crystal & system & method & remark & result \\
\hline
α-cristobalite SiO$_2$(101) surface with a single-silanol density of 4.9 nm⁻² & reaction O-H* + SiH2I2 → O-SiH2I* + HI (first ligand exchange), slab model with a 1.63 nm² lateral cell & RPBE//r2SCAN+rVV10 & r2SCAN+rVV10 missed its lab check on barriers & barrier height referenced to the adsorbed state 0.78 eV; apparent activation energy (TS relative to the separated reactants) 0.99 eV; energy barrier of the reverse surface reaction, from adsorbed products 0.89 eV; max(E$_j$ − E$_i$) over all states i and later states j of the reaction path, including the desorbed state 0.99 eV \\
Si(111) covered by 1 ML H (one per top Si atom) & etch step (*Si)SiH2Cl + H2O(g) → *SiH + SiH2Cl(OH)(g) (H2O breaking the last Si-Si back bond), periodic surface cell, 1.15 nm² in area & HSE06-D3(BJ)//r2SCAN+rVV10 & r2SCAN+rVV10 missed its lab check on barriers & E(TS) − E(adsorbed state) 1.39 eV; energy of the transition state relative to the isolated reactants 1.20 eV; transition-state energy relative to the adsorbed products 1.89 eV; largest cumulative energy rise from any state to a later one on the reaction and desorption pathway 1.39 eV \\